TaWRu4Pt2 (I4/mmm) by hybrid DFT (HSE06) -> density of states within about 0.2 eV of the Fermi level 0.301 states/eV per atom, shear modulus (Hill average) 209.6 GPa, Young's modulus (Hill average) 520.1 GPa, elastic constant C11 617.0 GPa, elastic constant C12 133.9 GPa, elastic constant C13 251.2 GPa
Zr8Pt2AgAu (I4/mmm) by hybrid DFT (HSE06) -> theoretical band gap 0.00 eV
ScY3Ga2N6 (P3m1) by MACE-MPA-0+D3(BJ) (machine-learned potential) (remark: without LO-TO splitting) -> highest zone-center phonon 567 cm⁻¹
CoRh (Amm2) by OFR2 -> density of states within about 0.2 eV of the Fermi level 1.306 states/eV per atom, spin polarisation near the Fermi level 7.57 %, largest spin moment on one atom 1.831 μB
Heusler MnNi2Al by PET-OMat-S (machine-learned potential) (remark: without LO-TO splitting) -> highest zone-center phonon 311 cm⁻¹
YPdIn (P-62m) by AM05 -> density of states within about 0.2 eV of the Fermi level 0.683 states/eV per atom
NO2 (Im-3) by HSE06+BSE -> binding energy of the lowest direct exciton 3.972 eV, energy of the lowest bright exciton 3.261 eV
Al5Sb3Se3 (Pmm2) by PET-MAD-S 1.6 (machine-learned potential) -> lowest optical phonon at the zone centre (negative if imaginary) 42.07 cm⁻¹